First-principles data

- Sn2GePb5 [Pm]: r2SCAN meta-GGA near-Fermi-level density of states (DOS, window half-width ≈ 0.2 eV) 0.181 states/eV per atom
- FeCo2Ga [Fm-3m], -1.5% uniaxial strain along [111]: r2SCAN+SOC near-Fermi-level density of states (DOS, window half-width ≈ 0.2 eV) 0.374 states/eV per atom, maximum local spin moment 2.905 μ_B, max. abs. orbital moment on a single atom 0.040 μ_B